Simulation summary

[r2SCAN+rVV10] Ag5S3 [P21/m]: formation energy = -0.02 eV atom⁻¹
[r²SCAN] ordered lithium ferrite (LiFe5O8): absolute value of the r2SCAN magnetoelastic coupling coefficient = 1.10 MJ/m³
[r²SCAN] Ge2 Mo1 N4 [#11]: formation energy = -0.07 eV atom⁻¹
[r2SCAN+U] Cu2 O4 Si1 [#134]: bulk modulus B_0 = 115 GPa
[r²SCAN] Cu1 Te5 Y3 (001) surface [#8] (remark: may be polar): specific surface energy = 0.41 J/m^2
[r2SCAN+U+rVV10] hohmannite (Fe2O(SO4)2·8H2O): modulus of rigidity (G) = 16 GPa, Young's modulus (Y) = 41 GPa
[r²SCAN] A15 W: total magnetic moment per atom = 0.00 μ_B/atom
[r²SCAN] NiGe3 [P-3m1]: calculated bandgap = 0.00 eV
[r²SCAN] Al2 As6 Ba5 Cu2 Mn2 Te2 [#119]: modulus of rigidity (G) = 24 GPa, Young's modulus (Y) = 62 GPa
[r²SCAN] Be1 Co4 Si8 [#221]: modulus of rigidity (G) = 75 GPa, Young's modulus (Y) = 200 GPa
[r2SCAN+rVV10] Co4 Pd1 (010) surface [#15]: specific surface energy = 2.40 J/m^2
[PET-MAD, harmonic, on a structure that the potential relaxed and DFT didn't] In1 N5 Si3 [#33]: lowest zone-center optical phonon frequency (MLIP, imaginary shown as negative) = 73 cm^-1, ω_max(Γ) (MLIP, no LO-TO splitting) = 1098 cm^-1, lowest phonon frequency at cell-doubling wavevectors from a machine-learning potential (negative if imaginary) = 47 cm^-1, largest imaginary phonon frequency from a machine-learning potential (given as negative, 0 if none) = 0 cm^-1, phonon ω_max (MLIP) = 1125 cm^-1, mean phonon frequency ⟨ω⟩ (MLIP) = 548 cm^-1